{"compound": "Si(100)-(2×1) surface with all dimers doubly occupied by H (one per dimer atom)", "system": "one impact of a neutral 25 eV He atom, normal incidence, aim point 0.1 Å from the highest-lying Si, line–atom distances 0.58 Å (H, 1.4 Å above top) and 0.10 Å (Si, at top), 0 K slab", "method": "PBEsol on r2SCAN geometries", "remark": "not checked against measurements; a longer run might end differently; one trajectory, not a mean", "net energy change of the relaxed slab plus any departed species at rest, relative to the pristine slab and the free projectile [eV]": 3.49}